First-principles data

We ran r2SCAN on SrCaRuCuO6 (space group R3, rhombohedral) (remark: doubtful) and found that its mean atomic volume is 11.6 Å^3/atom.

We ran SevenNet-0 (machine-learned potential) on MgY2F8 (space group C2/m, monoclinic) and found that its mean atomic volume is 13.4 Å^3/atom.

We ran MACE-MPA-0 (machine-learned potential) on Ba7PbSi4O16 (space group Pm, monoclinic) and found that its mean atomic volume is 16.5 Å^3/atom.

When SrLa2Mg3Pd6Hg3 (space group F222, orthorhombic) is calculated with r2SCAN, the mean atomic volume is 21.8 Å^3/atom.

We ran rev-vdW-DF2 on Sn2PtS6 (space group C2/m, monoclinic) and found that its mean atomic volume is 21.6 Å^3/atom.

We ran PBEsol on TaAu5 (space group C2/m, monoclinic) and found that its mean atomic volume is 17.1 Å^3/atom.

We ran PET-OMat-S (machine-learned potential) on Ir3Sn (space group P4/mmm, tetragonal) and found that its mean atomic volume is 15.9 Å^3/atom.

We ran MACE-MPA-0 (machine-learned potential) on In2Te (space group C2/m) and found that its mean atomic volume is 32.0 Å^3/atom.

When Pb4CdTe2Se3 (space group Cm) is calculated with PBEsol, the mean atomic volume is 29.0 Å^3/atom.

When BeSiAs2 (space group Pmn21) is calculated with PBEsol, the mean atomic volume is 18.9 Å^3/atom.

When Li6Be3SiGe2 (space group Imm2) is calculated with r2SCAN, the mean atomic volume is 12.2 Å^3/atom.

When ordered Ba0.75Sr0.25CdSbBr (space group Pm, monoclinic) is calculated with PBEsol, the mean atomic volume is 33.0 Å^3/atom.